Formula; Space group; Case; Functional; Remark; Result
SiH₃–NHSiH₃ + H₃PO₄ reaction in water (Si–N cleavage, cluster model of H-rich nitride or polysilazane); -; adduct-free direct pathway, 1 M etchant, 3 added explicit waters; ωB97M-V/SMD//B3LYP-D4; "this method missed its lab check; ωB97M-V's Si-N barriers are far below those from measured etch rates"; "gas-phase electronic component of the free-energy barrier at 25 °C -79.7 kJ/mol; continuum solvation contribution to the Gibbs energy of activation at 25 °C 61.5 kJ/mol; zero-point energy contribution to the Gibbs free energy of activation at 25 °C 16.2 kJ/mol; thermal enthalpy contribution to ΔG‡ at 25 °C -4.5 kJ/mol; entropic barrier −TΔS‡ at 25 °C 61.6 kJ/mol"
cubic Y₂O₃; #206; H at an interstitial site, lowest-energy structure taken separately for each charge; r²SCAN; not checked against measurements; "(+1/-1) CTL above the VBM 2.66 eV; pressure coefficient of ε(+1/-1) − E_V 3 meV/GPa; pressure coefficient of the energy separation from the (+1/-1) level up to the CBM 24 meV/GPa"
Nb; #229; freestanding 1.32-nm-diameter nanowire oriented along the [100] direction, 25 atoms per unit cell; r²SCAN; "magnetic here, unlike the bulk, perhaps spuriously; functionals differ widely on its moments"; electronic density of states at the Fermi energy, N(E_F) 1.19 states/(eV atom)
amorphous In-Ga-Zn oxide (In:Ga:Zn = 1:2:1); -; "O atom (bonded to 1 In and 2 Ga; 3.95 Å from the defect) at an O vacancy holding two H (charge 0; as two H on metals; the missing O was bonded to 1 Ga and 3 Zn; nearest metals Zn at 1.7 Å, Zn at 1.9 Å, Zn at 1.9 Å, Ga at 2.4 Å and In at 3.5 Å)"; HSE06 on r²SCAN geometries; "such values missed their lab check; a learned potential made the glass; includes a lasting rearrangement of the glass"; electric quadrupole coupling constant C_Q of the O-17 nucleus 6.34 MHz
ClF₃ on an otherwise clean Ru(0001) surface; -; coverage 0.99 per nm², reacted: split into Cl (on Ru) and 3 × F (on Ru), 3 Cl-F bonds opened; r²SCAN+rVV10; -; "Σq_Bader over the original adsorbate atoms -2.46 e; change in work function on adsorption (ΔΦ) 0.29 eV"
N on O's site in amorphous In-Ga-Zn oxide (In:Ga:Zn = 2:1:1); -; at an O site originally bonded to Ga at 1.84 Å, Zn at 1.86 Å, In at 2.14 Å, Fermi level at the conduction band minimum, against ½N2 and ½O2; r²SCAN; "a learned potential made the glass; not checked against measurements, and a related check on crystals missed; one site in one model; includes a lasting rearrangement of the glass"; defect formation energy, q = +1 4.72 eV
wurtzite GaN; P63mc; As on N's site next to interstitial H, charge -1, Cs symmetry; r²SCAN; -; "minimum H-Ga bond distance at the defect site 1.615 angstrom; net spin magnetic moment 0 μB"
N impurity at the coincidence-matched Cu(111)/bilayer-graphene heterointerface; -; 1 solute atom/0.66 nm², supercell matching 12:13 surface cells, rotation θ = 16.1°, ε(graphene) = -1.5%, -1.5%; r²SCAN+rVV10; "not checked against measurements; an idealized interface, with no sites tried inside the graphene"; free-surface segregation energy from an interstitial site in bulk Cu (negative if bound) (solute on the graphene fracture surface) 2.63 eV
InGaZnO₄ in the amorphous state; -; "O atom (bonded to 1 Ga and 3 Zn; 3.24 Å from the defect) at an O vacancy holding two H (charge +2; as one H on metal and a hydroxyl; the missing O was bonded to 3 In and 1 Zn; nearest metals In at 2.0 Å, In at 2.3 Å, In at 2.4 Å, Zn at 2.4 Å and Zn at 3.0 Å)"; LAK on r²SCAN geometries; "such values missed their lab check; a learned potential made the glass"; electric quadrupole coupling constant C_Q of the O-17 nucleus -2.24 MHz
TiN; #225; Mo at an interstitial site; optB86b-vdW on r²SCAN geometries; not checked against measurements; solution energy of Mo relative to bulk Mo 10.38 eV
hydroxylated monoclinic ZrO2(-111), with 4.5 bridging OH per nm²; -; "C atom (in C9H17N2O3Zr; bonded to H, O and 2 C; one of 2 alike) of the adsorbed product of the step O-Zr(C5H5)(NMe2)2* + O3 → O-Zr(NMe2)2(C5H5O3)* (earlier: ZrCp(NMe2)3 binds at O-H and loses NMe2 as HNMe2), coverage 0.75 per nm²"; PBEsol ΔSCF on r²SCAN+rVV10 geometries; "its lab check passed, but had no case like this; the product may have lower forms"; binding energy E_b of the carbon 1s level with respect to the vacuum level of the surface without adsorbates (calibrated to one measured line) 291.08 eV
an isolated pair of neutral Se and I atoms; -; lowest electronic state found, classical scattering by the repulsive part of the potential, by centre-of-mass energy; scalar-relativistic ωB97M-V; not checked against measurements; "diffusion cross-section Q⁽¹⁾ at E = 100 eV 5.20 Å²; diffusion cross-section Q⁽¹⁾ at E = 300 eV 3.22 Å²; diffusion cross-section Q⁽¹⁾ at E = 1000 eV 1.77 Å²; diffusion cross-section Q⁽¹⁾ at E = 3000 eV 0.924 Å²"
Cu substituting for Si at the Σ5 (310)[001] symmetric tilt grain boundary in diamond-cubic Si; -; substituting for Si 1.9 Å from the boundary plane, charge 0, one solute atom per 0.94 nm²; r²SCAN; not checked against measurements; solute binding energy relative to a substitutional site in bulk Si, negative if bound -0.65 eV
an O vacancy holding one H in amorphous In-Ga oxide (In:Ga = 2:1); -; charge -1, with H bonded to In at 1.79 Å, In at 1.84 Å, and 2.24 Å from the nearest O; r²SCAN; "a learned potential made the glass; this method's wavenumbers just missed their lab check"; "highest harmonic vibrational frequency of H 1692 cm⁻¹; q_Bader(H) -0.42 e"
the gas-phase reaction AlEt2Cl + HF → AlEt2F + HCl; -; -; PBE0-D3(BJ); "not checked against measurements; the saddle lies below the separated products; the reactants first form a complex; the barrier from the reactants' complex may be much higher"; "one-step activation enthalpy at 298 K relative to the separated reactants -42.4 kJ/mol; single-step activation entropy from isolated reactants at T = 298 K, p = 1 bar -149 J/(mol K)"
4H-SiC(0001), with one OH on each top Si atom; -; "band of the rock of CH3 bonded to Si (mixed with the Si-O stretch of OH bonded to Si; the highest in wavenumber of 3 such; 4 modes per cell) at the reacting site after the step O-H* + SiMe3(NMe2) → O-SiMe3* + HNMe2, 1.0 nm² cell"; PBEsol; "not checked against measurements; an idealized termination; the product may have lower forms"; infrared intensity per cell for polarization perpendicular to the surface 65 km/mol